First-principles data

Within DD-r²SCAN, As on O's site in monoclinic ZrO2 (P21/c) (on the O site with 3 Zr neighbours at a mean 2.09 Å, net spin 1 μB at charge +2 and 0 μB at charge +1) (remark: it has rearranged away from the named sites; one charge is never the lowest (negative U); the host also self-traps holes; such values missed their lab check) is found to have a PL FWHM (0 K, hole capture, initial charge +1) of 0.41 eV.
Within optB86b-vdW, a bilayer of α-In2Se3-type Al2Se3 (fourfold side down) on α-In2Se3-type Al2Se3 (fourfold side up) in AcBbA CbBaC stacking (sites lettered from the bottom, anions in capitals) (remark: not checked against measurements) is found to have an interlayer shear phonon frequency with the layers treated as rigid of 13.8 cm-1 and a LB mode frequency (rigid-layer approximation) of 25.6 cm-1.
Within r²SCAN+rVV10, monoclinic (P21/c) HfO2 with Ca on 3.12% of the cation sites, compensating vacancies on 1.56% of the O sites and uncompensated vacancies on 3.12% of the O sites (stress-free, one quasi-random Hf31CaO61 cell) (remark: not checked against measurements; a structure wasn't relaxed in its final electronic state; sensitive to the k-mesh or electronic state) is found to have an energy difference from the polar Pca2_1 phase, E − E(Pca2_1) of -31.4 meV per formula unit.
Within PBEsol on r²SCAN geometries, substitutional Co on the Ti site at the coherent (111) twin boundary with the mirror plane on the cation layer in titanium nitride (TiN) (Fm-3m) (remark: not checked against measurements) is found to have a segregation energy at the site closest to the fault plane (negative = bound) of 0.334 eV and an E_seg at the most stable site near the fault, negative for binding of 0.006 eV.
Within binary-encounter-Bethe (BEB) theory on G0W0 levels//ωB97X-D3(BJ), gaseous GeHMe2 (name: hydridodimethylgermanium) (remark: not checked against measurements) is found to have a ⟨σ_ion v⟩ for Maxwellian electrons at kT_e = 2 eV of 5.2e-16 m³/s, a ⟨σ_ion v⟩ for Maxwellian electrons at kT_e = 3 eV of 3.3e-15 m³/s, a ⟨σ_ion v⟩ for Maxwellian electrons at kT_e = 5 eV of 1.8e-14 m³/s and a ⟨σ_ion v⟩ for Maxwellian electrons at kT_e = 10 eV of 8.6e-14 m³/s.
Within PW6B95-D3(BJ)//ωB97X-D3(BJ), an intermediate of the gas-phase ligand exchange ScCp2Cl + AlCl3 → ScCpCl2 + AlCpCl2 (singlet, with both the old and the new bonds) (remark: not checked against measurements) is found to have a H − H(separated reactants) at 298 K of -76.1 kJ mol⁻¹.
Ni in an interstitial position in θ-alumina (in the lowest form on its migration path) was studied in HSE06 hybrid DFT (remark: a rival form or path lies close; the supercell may bias an open shell's anisotropy; not checked against measurements), where its min eig(Pij), elastic dipole tensor, q = +2, EF − E_VBM = 0 (positive for expansion) equals 1.6 eV, its intermediate principal value of the elastic dipole tensor (positive = expansive) for charge state +2, Fermi level at the VBM equals 15.9 eV and its maximum eigenvalue of the elastic dipole tensor Pij for q = +2 and EF = E_VBM (positive = expansive) equals 29.1 eV.
Within RPBE//r²SCAN+rVV10, the etch step NF3(g) → F (on 1 Ga) + NF2 (on 1 As) (NF3 breaking its N-F bond) on bare (110)-oriented GaAs substrate (1.35 nm² cell) (remark: not checked against measurements) is found to have a binding energy of the reactant to the surface (negative if bound) of 0.20 eV and a product energy relative to the separated reactants of -1.44 eV.
A C atom (in CH3; bonded to 3 H, and to 2 Rh of the surface) of the adsorbed product of the step AlMe3 → AlMe2* + Me* on bare Rh(111) (coverage 1.01 per nm²) was studied in PBEsol ΔSCF on r²SCAN+rVV10 geometries (remark: its lab check passed, but had no case like this; the product may have lower forms), where its EB(C 1s) (EF = 0, calibrated to one experimental line) equals 283.94 eV.
An In atom (bonded to 5 O at 2.12 to 2.34 Å) in amorphous oxide with a metal composition of In:Ga:Zn = 5:1:6 (defect-free, quenched sample 6) was studied in r²SCAN with semicore states (remark: such values missed their lab check, which had only other elements; a learned potential made the glass), where its ¹¹⁵In nuclear quadrupole coupling constant (C_Q) equals 261 MHz.
Within transition-state theory on rev-vdW-DF2//r²SCAN+rVV10, the reaction La-O-H* + ZrCl4 → La-O-ZrCl3* + HCl (next cycle's ligand exchange; following O-H* + LaCp3 → O-La(C5H5)2* + CpH and then O-La(C5H5)2* + H2O → O-La(C5H5)(OH)* + CpH and then O-La(C5H5)(OH)* + H2O → O-La(OH)2* + CpH; the grafted La is bonded to two O and two OH of the surface) on (101)-oriented alpha-cristobalite SiO2 with a silanol number of 4.9 OH/nm2 (all single silanols) (1.63 nm² cell) (remark: r2SCAN+rVV10 missed its lab check on barriers; a lower path may exist; the products lie above the transition state; the starting surface has a lower form) is found to have a log10 of the first-order rate constant in s⁻¹ for barrier crossing from the adsorbed state at 100 °C of 0.8, a log10 of the first-order rate constant in s⁻¹ for barrier crossing from the adsorbed state at 200 °C of 3.5, a log10 of the first-order rate constant in s⁻¹ for barrier crossing from the adsorbed state at 300 °C of 5.3 and a log10 of the first-order rate constant in s⁻¹ for barrier crossing from the adsorbed state at 400 °C of 6.6.
Within GGA-PBEsol, the band of the N-H stretch of hydrogen-bonded NH2 bonded to Si (one mode per cell) at the reacting site after the step N-HfCl2(NH2)* + NH3 → N-HfCl(NH2)2* + HCl (earlier: HfCl4 binds at N-H and loses Cl as HCl, then NH3 replaces the grafted group's Cl with NH2, releasing HCl) on β-phase Si3N4 (0001) surface with areal densities of 6.0 NH2/nm² and 6.0 NH/nm² (1.5 nm² cell) (remark: not checked against measurements; the product may have lower forms) is found to have an IR intensity per cell with the field normal to the surface of 46 km/mol.
Within r2SCAN meta-GGA, polar orthorhombic (Pca21) HfO2 with Nd on 6.25% of the cation sites and compensating vacancies on 1.56% of the O sites ((001) film at 0% biaxial strain, one quasi-random Hf30Nd2O63 cell, uniform polarization reversal with oxygen crossing the cation planes, through Pbcm) (remark: not checked against measurements) is found to have an energy barrier to polarisation reversal, ΔEb of 168.5 meV per formula unit, a reaction energy of polarization switching, E_final − E_initial, without dopant rearrangement of 5.1 meV per formula unit and a switched charge density along c divided by two (Ps) of 68.1 μC cm⁻².
Within harmonic transition-state theory on rev-vdW-DF2, the reaction AlH3(N(CH3)3)* → AlH3* + N(CH3)3* on Al/Ni-terminated NiAl(110) precovered with 3.7 (Cp) per nm² (1.64 nm² cell) (remark: this method missed its lab check on clean surfaces' barriers; the layer rearranges into a higher form than its reference, and a lower one may exist; only an estimate, as no saddle converged; may be too fast, as any rise to the separated fragments isn't counted) is found to have a log10(k1/s⁻¹), forward step, T = 200 °C of 6.0, a log10(k1/s⁻¹), forward step, T = 300 °C of 7.5 and a log10(k1/s⁻¹), forward step, T = 400 °C of 8.5.
Within r²SCAN+rVV10 on rev-vdW-DF2 geometries, an ordered monolayer of the amine C8H19N (R-NH2 → RNH2*, R = octyl) on clean Ag(111) (5.56 molecules per nm², 2 per cell) (remark: not checked against measurements; not every molecule is bonded to the surface) is found to have an average reaction energy per adsorbate (uncoated surface and gas as reference, negative = favourable) of -1.23 eV.
Within HISS, a Sc dopant on a Ti site in anatase titanium dioxide (net spin 1 μB at charge 0 and 0 μB at charge -1) (remark: the same atoms are lower as another defect; the host itself traps this carrier about as well; this method missed its lab check) is found to have a transition level ε(0/1-) measured from the VBM of 1.37 eV and a transition level ε(0/1-) measured down from the CBM of 3.09 eV.